Calculated properties

vdW-DF2 predicts that Zr₂ZnIn(110) [Pmmm] (5.0 Å film) has a work function of 4.63 eV.
GGA-PBEsol predicts that Sc₂TiMnSi₂(001) [P4̄m2] (21.1 Å film) has a work function of 2.94 eV.
GGA-PBEsol predicts that SrMgZn(100) [P4/nmm] (9.0 Å film) has a work function of 2.94 eV.
vdW-DF3-opt1 gives the (11-20) surface of La3N2S [P-3m1] (3.8 Å film) a work function of 2.66 eV.
HSE06 hybrid DFT predicts that the (0001) surface of La3Co3Sb [P63/m] (10.6 Å film) (remark: doubtful) has a work function of 2.93 eV.
HISS gives Sb₃Te₂Se₂(001) [C2/m] (14.3 Å film) a work function of 4.15 eV.
r2SCAN meta-GGA predicts that a (110)-oriented film of Ta₃W (about 9 Å thick, with Re for the outermost W) has a work function of 4.73 eV.
GGA-PBEsol predicts that ScAu₃(001) [Pmmn] (5.0 Å film) has a work function of 4.67 eV.
GGA-PBEsol predicts that the (101) surface of Co3Si [I4/mcm] (8.0 Å film) has a work function of 4.94 eV.
vdW-DF gives a (0001)-oriented film of NbNi₃ (about 13 Å thick, with Ta for the outermost Nb) a work function of 4.69 eV.
TM predicts that MgAg₂Cu(100) [I4/mmm] (10.0 Å film) has a work function of 4.07 eV.
HSE12s predicts that RhPdBi₄(101) [P4/mmm] (11.6 Å film) has a work function of 4.24 eV.
r²SCAN+SOC gives the (010) surface of ScPtGa [Pnma] (8.7 Å film) a work function of 4.38 eV.
r2SCAN meta-GGA gives Hf₂MnRh(110) [Fm3̄m] (11.2 Å film) a work function of 4.17 eV.
r2SCAN meta-GGA gives BaCo₂Si₂(101) [I4/mmm] (11.1 Å film) a work function of 4.09 eV.
GGA-PBEsol predicts that ScAuIn(112̄0) [P6̄m2] (7.0 Å film) has a work function of 4.22 eV.